DFT results

formula  system  theory  interatomic distance r(Ga-P) for the bond to the departing group [angstrom]  imaginary frequency magnitude [cm⁻¹]
the third transition state in the aqueous oxidation of the Ga-P bond of GaCl2(H2O)-PH2 (a cluster model of GaP) by H2O2  3 further explicit waters, etchant at 1 mol/L, multistep oxidation; at this point: P-O forms, Ga-P breaks, O-O breaks and H transfer  B3LYP-D4/C-PCM  2.896  555